Simulation summary

When a substitutional Ge impurity at the Ga site (GeGa) in Ga2CuTa (space group P4/mmm) (1 in 16) is calculated with r²SCAN, the unit cell dimension a is 3.937 Å, the unit-cell parameter c is 3.768 Å, the average distance from the dopant site to its 12 nearest neighbors is 2.755 Å and the atomic volume change ΔΩ/Ω0 is 0.314 %.
We ran r²SCAN+D3(BJ) on Mn substituting for Ag in AgNCO (space group P21/m) (1 in 8) and found that its unit cell dimension a is 3.342 Å, its unit-cell parameter b is 6.035 Å, its unit-cell parameter c is 5.658 Å, its average distance from the dopant site to its 2 nearest neighbors is 1.962 Å and its atomic volume change ΔΩ/Ω0 is -0.626 %.
When CaMnF6 (space group Fm-3m) is calculated with HSE, the unit cell dimension a is 8.124 Å, the mass per unit volume is 2.589 g cm⁻³, the mean nearest-neighbor separation is 1.860 Å and the shortest interatomic distance is 1.803 Å. Measurements on CaMnF6 (LiSbF6 type, R-3) find a density of 3.07 g/cm³ (powder, X-ray density).
We ran r²SCAN on Ru5PdGa6 (space group C2/m) and found that its unit cell dimension a is 7.369 Å, its unit-cell parameter b is 12.74 Å and its unit-cell parameter c is 4.248 Å.